* gas-phase ligand exchange SiCl4 + SiH2Cl2 → SiHCl3 + SiHCl3: ωB97M-V//ωB97X-D3(BJ) (remark: not checked against measurements) activation enthalpy ΔH‡ at 298 K for the singlet pathway from isolated reactants 183.8 kJ/mol
* SiCl$_{3}$CH$_{3}$* on Mo(110): optB88-vdW//rev-vdW-DF2 (remark: the same calculation in rev-vdW-DF2 missed its lab check) binding energy to the surface (negative if bound) -0.76 eV, formation energy (gas-phase reference states: CH$_{4}$, SiH$_{4}$, HCl, H$_{2}$) -3.22 eV
* Al$_{3}$Sc (Pm-3m, #221), native Sc interstitial, most favourable hollow-site position identified, excluding dumbbell configurations: r²SCAN + dilute-defect thermodynamics with r²SCAN vibrations (remark: not checked against measurements) log10 c$_{eq}$ (per lattice site) at 400 °C, stoichiometric composition -30.4, lg c$_{d}$ at thermal equilibrium, 400 °C, +0.2 at.% Al off stoichiometry, c$_{d}$ per lattice site -37.6, lg c$_{d}$ at thermal equilibrium, 400 °C, +0.2 at.% Sc off stoichiometry, c$_{d}$ per lattice site -23.6
* beta-Si$_{3}$N$_{4}$, Hf atom occupying a Si lattice site complexed with a Mg atom occupying a Si lattice site, charge 0, C1 symmetry, local vibrational mode: the 4th highest of 4, mostly of atoms other than the defect's Mg, in a phonon gap: r²SCAN (remark: may lie within the host's longitudinal optical band) squared amplitude of the normalized mass-weighted eigenvector on a N atom close to the defect 0.44, modal KE fraction (N neighbour, 2.10 Å from defect Mg) 0.32
* NbIrSi (Pnma, #62), r²SCAN meta-GGA geometry, axes labelled c, a, b from longest to shortest: r²SCAN + spin-orbit coupling + Boltzmann transport with a constant relaxation time (remark: the same calculation in r2SCAN missed its lab check on Hall coefficients for a constant mean free path; a component's sign depends on the scattering that is assumed) low-field ordinary Hall constant at 295 K for a field applied along the a direction (positive if hole-like) -2.84 ×10⁻¹⁰ m³/C, ordinary Hall coefficient R$_{0}$ at 295 K in a weak field parallel to b (negative for electron-like carriers) -4.42 ×10⁻¹⁰ m³/C, low-field ordinary Hall coefficient R$_{H}$ at 295 K for B ∥ c -25.4 ×10⁻¹⁰ m³/C, orientationally averaged weak-field ordinary Hall coefficient at 295 K -10.9 ×10⁻¹⁰ m³/C
* LaPd2Al2 (P4/nmm), r2SCAN structure: r²SCAN mean Fermi velocity v$_{F}$ 4.86 ×10⁵ m/s
* t-ZrO$_{2}$, Bi atom occupying a Zr lattice site: r²SCAN closest bismuth–oxygen distance, charge state +1 2.08 Å, bismuth displacement from the lattice site in the +1 charge state 0.00 Å
* BuPO3H2 adsorbed on dried amorphous SiO2, with strained, exposed Si and 1.4 free OH per nm², adsorbed without dissociation, 0.69/nm²: rev-vdW-DF2//r²SCAN+rVV10 (remark: the same calculation in r2SCAN+rVV10 missed its lab check; one small patch, and a learned potential made the glass; the surface is metastable, as it has a lower form; at best metastable, as a reacted form is lower in r2SCAN+rVV10) ΔE$_{ads}$ (negative means binding) -2.26 eV